Computed values

According to HISS, Ag₃NbSe₂Te₂ in Fmm2 has a computed Eg of 1.3 eV.
At the PBEsol+D3(BJ) level, C5H6N2O4 in P-1 (at 6 GPa) (remark: doubtful) shows a harmonic mean of the directional hole effective masses of 7.594 m₀.